First-principles data

MoSi2N4/PtTe2 heterobilayer / r2SCAN+rVV10 with HSE06 band edges / barrier height for electrons going from the bottom layer to the top layer: 0.246 eV
GaGeTe/SnS heterobilayer / r2SCAN+rVV10 with HSE06 band edges / barrier height for electrons going from the bottom layer to the top layer: -0.824 eV